Calculated properties

* tetragonal SrCuGe (I4$_1$md): DFT (PBEsol) density of states within about 0.2 eV of the Fermi energy 0.465 states/eV per atom
* (110)-oriented tetragonal LuFeNO surface (P4/mmm), slab thickness = 4.6 Å: TM (remark: doubtful: it includes the strain energy of another functional's geometry) γ$_{surf}$ 0.96 J/m2
* cesium hexachlororuthenate(110) surface (#225), 3.6 Å film: DFT (r2SCAN) max. atomic spin moment m$_s$ 1.470 μ_B
* (110)-oriented cubic Sr$_2$MgZn surface (Fm$\bar{3}$m), slab thickness = 8.4 Å: DFT (r2SCAN) (remark: doubtful) density of states within about 0.2 eV of the Fermi energy 1.042 states/eV per atom
* monoclinic Ca$_2$ScMoO$_6$ (C2/m), substitutional vanadium on the Mo site, substituted fraction x = 1/4: hybrid DFT (HSE06) (remark: doubtful: it includes the strain energy of another functional's geometry) energy of substitution -1.67 eV
* monoclinic KVS$_2$O$_8$ (C2/m), neutral vanadium self-interstitial, cell size N$_{atoms}$ = 36: DFT (r2SCAN) maximum atomic displacement in the host lattice 0.452 Å
* (100)-oriented monoclinic Pt$_2$Pd$_2$Ni$_5$ surface (C2/m), slab thickness = 15.6 Å: DFT (PBEsol) electron work function 4.85 eV
* MgZn7Se2Te6 (Cm), Cu substituting for Zn (site 6 of 7), 1 in 14: hybrid DFT (HSE06) computed largest energy gap near the Fermi level 1.905 eV, computed energy of the lowest unoccupied state relative to the highest occupied state 0.000 eV
* tetragonal YFe$_2$BSi (I4mm): PET-OMat-S (machine-learned potential) mean atomic volume 13.2 Å³/atom
* monoclinic GaAl$_2$PSb$_2$ (Cm): HLE16 computed largest energy gap near the Fermi level 1.214 eV, computed energy of the lowest unoccupied state relative to the highest occupied state 1.214 eV
* BaSnBi$_2$, (001)-cut slab, thickness ≈ 9 Å, indices referred to the ordered cell: PBEsol+D3(BJ) density of states within about 0.2 eV of the Fermi energy 0.543 states/eV per atom
* tetragonal TaMo$_2$CrN$_2$ (P4mm), neutral Ta antisite on the Cr site (Ta$_\text{Cr}$), cell size N$_{atoms}$ = 24: DFT (r2SCAN) density of states within about 0.4 eV of the Fermi energy 0.339 states/eV per atom, spin polarization P close to the Fermi level 15.91 %, total spin moment per cell 6.409 μ_B, max. atomic spin moment m$_s$ 2.569 μ_B
* (100)-oriented tetragonal Rb$_2$CuAuCl$_2$Br$_4$ surface (I4/mmm), slab thickness = 11.1 Å: HISS electron affinity χ 5.46 eV
* (100)-oriented orthorhombic SrNi$_2$Si surface (Pmmn), slab thickness = 4.0 Å: DFT-LDA density of states within about 0.2 eV of the Fermi energy 0.441 states/eV per atom
* tetragonal Ta$_2$NbO$_6$ (P4$_2$/mnm), substitutional Fe on the Nb site (Fe$_\text{Nb}$), substituted fraction x = 1/4: DFT (PBEsol) density of states within about 0.4 eV of the Fermi energy 0.286 states/eV per atom, spin polarization P close to the Fermi level -18.77 %, total spin moment per cell 3.066 μ_B, max. atomic spin moment m$_s$ 3.112 μ_B
* Sr2Ta2O7 (C2/m), (110) surface, 16.7 Å film: hybrid DFT (HSE06) E$_{vac}$ − E$_{VBM}$ 7.08 eV
* TaIrO4 (C2/m): MS0 conduction-band effective mass 0.57 m₀
* rhombohedral CaMnF$_6$ (R$\bar{3}$), neutral Mn self-interstitial (Mn$_\text{i}$), relative to the pure elements, supercell of 32 atoms: DFT (r2SCAN) defect formation enthalpy ΔH$_f$ -2.41 eV
* hexagonal SrHOI (P6$_3$mc): DFT (PBEsol) bulk elastic modulus 34 GPa
* kesterite Cu$_2$ZnGeTe$_4$, substitutional P on the Ge site (P$_\text{Ge}$), substituted fraction x = 1/4: DFT (r2SCAN) computed energy of the lowest unoccupied state relative to the highest occupied state 0.000 eV
* Y3CBi (P4/mbm), (100) surface, 10.3 Å film: hybrid DFT (HSE06) electron work function 2.84 eV
* Y2RuFe3 (P63/mmc): DFT (PBEsol) enthalpy of formation -0.13 eV/atom
* (100)-oriented monoclinic In$_5$GaSb$_6$ surface (C2), slab thickness = 6.8 Å: hybrid DFT (HSE06) electron affinity χ 4.15 eV
* monoclinic Sn$_3$O$_4$ (P2$_1$/c), substitutional Cu on the Sn site (Cu$_\text{Sn}$) (6-fold site), substituted fraction x = 1/12: r²SCAN+rVV10 energy of substitution 4.90 eV